tetragonal SrNa2S2 in I4/mmm, with the lattice vectors of SrAg2S2 by HSE06 → theoretical band gap 3.46 eV
trigonal ReTi2S2Se4 in P3m1 by TPSS → density of states within about 0.2 eV of the Fermi level 0.404 states/eV per atom
trigonal Ce2GeBr2 in P-3m1 by MS0 → density of states within about 0.2 eV of the Fermi level 0.809 states/eV per atom, spin polarisation near the Fermi level 98.22 %, largest spin moment on one atom 0.901 μB
tetragonal ScPTe in P4/nmm by HSE06 → volume 23.0 Å³ per atom